First-principles data

rSCAN gives the niobium monophosphide (110) surface (I4_1md) (8.2 Å film) an electron affinity of 3.96 eV.